GGA-PBE predicts that ordered In0.5Ga0.25Al0.25O (space group P312, #149) has a density of 6.395 g/cm³, a mean distance to the nearest neighbour of 2.046 Å, a lattice constant a of 5.171 Å and a lattice constant c of 13.13 Å.
GGA-PBEsol gives the Sr-Mg-Bi compound SrMg2Bi2 (space group P-3m1, #164) (at the lattice parameters of CaMg2Bi2) a shear modulus (Hill average) of 26.30 GPa, a Young's modulus (Hill average) of 66.50 GPa, an elastic constant C11 of 83.65 GPa, an elastic constant C12 of 30.73 GPa and an elastic constant C13 of 31.02 GPa.